{"compound": "Au₅Ge₂As₃", "space_group": "P1̄", "method": "r2SCAN+rVV10", "ΔH_f [eV/atom]": -0.06}
{"compound": "TiHgO₃(112̄0)", "space_group": "R3c", "method": "r2SCAN", "surface energy per unit area [J m-2]": 0.92}
{"compound": "WSnSr₂O₆", "space_group": "P2₁/c", "method": "r2SCAN", "net spin moment [Bohr magnetons per atom]": 0.00}
{"compound": "Mn₂NiTeO₆", "space_group": "R3", "method": "r2SCAN+U", "crystal density [g/cm3]": 5.74}
{"compound": "TiSrF₆", "space_group": "R3̄m", "method": "HSE06", "calculated E_g [eV]": 6.58}
{"compound": "RuCu₂O₆", "space_group": "Pbcn", "method": "r2SCAN", "crystal density [g/cm3]": 6.14, "energy above the convex hull of competing phases [meV atom⁻¹]": 90, "cohesion energy [eV/atom]": 4.13, "DOS(E_F) [per eV per atom]": 0.35}
{"compound": "La2Nb2O7", "space_group": "Fd-3m", "system": "double counting: following, bands: pbesol, kelvin: 600", "method": "PBEsol+DMFT at 600 K, paramagnetic", "PM-state E_gap (DMFT) [eV]": 0.0, "largest PM-state long-lived site magnetic moment along one axis calculated with DMFT [μ_B]": 0.80, "maximum DMFT instantaneous local moment √⟨m_z²⟩ [μ_B]": 1.48}
{"compound": "Mn₅Er₆O₁₈", "space_group": "P2₁/c", "method": "r2SCAN+U", "remark": "4f moments left out; the magnetic order is undecided", "net spin moment [Bohr magnetons per atom]": 0.59}
{"compound": "Cu3Zn3In", "space_group": "P-3m1", "method": "r2SCAN", "ΔH_f [eV/atom]": -0.08}
{"compound": "Ga₃TiSi₂", "space_group": "Cmmm", "method": "r2SCAN", "ΔH_f [eV/atom]": -0.22}
{"compound": "Au₃CuCs₄Ge₄S₁₆(001)", "space_group": "Cmmm", "method": "r2SCAN", "remark": "may be polar", "surface energy per unit area [J m-2]": 0.31}
{"compound": "Zr₃GaN₅", "space_group": "P2/m", "method": "r2SCAN", "crystal density [g/cm3]": 5.65, "cohesion energy [eV/atom]": 6.27}
{"compound": "ScAg₂YO₄", "space_group": "P2/c", "method": "r2SCAN", "volume per atom [Å³ per atom]": 15.1}
{"compound": "GeSb₂Se₇", "space_group": "P1̄", "method": "r2SCAN+rVV10", "volume per atom [Å³ per atom]": 29.1}
{"compound": "Mo₃Cr₂N₆", "space_group": "Cm", "method": "a test of r2SCAN's magnetic order (no splitting calculated)", "remark": "not an altermagnet, but too close in energy to one to be ranked", "HSE06-calculated average altermagnetic (AM) splitting of opposite-spin bands [eV]": 0.000}
{"compound": "Ti₂Sc₁₆Fe₃Cu₁₅O₃₇N₂", "space_group": "P6̄2m", "method": "r2SCAN+U", "magnetization allowing for noncollinear spins [T]": 0.00, "stabilisation of the most favourable collinear or non-collinear magnetic structure with respect to FM [meV per magnetic atom]": 526}
{"compound": "UPaLiO₆", "space_group": "Pbcn", "method": "HSE06", "calculated E_g [eV]": 3.64}
{"compound": "Fe₇Mo₂Ti₄(011̄2)", "space_group": "R3̄m", "method": "r2SCAN", "vacuum work function [eV]": 4.19}
{"compound": "ZrTiVO6", "space_group": "Pca21", "method": "r2SCAN", "volume per atom [Å³ per atom]": 10.3}
{"compound": "Sc₂S₃", "space_group": "R3̄", "system": "compare: structure", "method": "PBEsol against the same structure relaxed again", "PBEsol total energy minus that of the lower structure in the attempt's report [meV atom⁻¹]": 28}
{"compound": "Li₅AsO", "space_group": "C2/c", "method": "r2SCAN+rVV10", "volume per atom [Å³ per atom]": 12.3}
{"compound": "Zr₆O₂N(120)", "space_group": "Pnnm", "method": "r2SCAN", "surface energy per unit area [J m-2]": 1.82}
{"compound": "InMoO3", "space_group": "P4/nmm", "method": "r2SCAN", "maximum magnetic moment on an individual atom [μ_B]": 0.35, "spontaneous magnetization [T]": 0.00, "magnetic energy difference ΔE = E_other − E_FM (lowest-energy other order) [meV per magnetic atom]": -14}
{"compound": "Nb₂S₅", "space_group": "R3̄m", "method": "r2SCAN+rVV10", "remark": "the magnetic order is undecided", "net spin moment [Bohr magnetons per atom]": 0.00}